First-principles data

Q: What does DFT-r2SCAN give for V₃LaBa₂O₁₁ [P2₁/c]?
A: The ΔH_f is -3.1 eV per atom.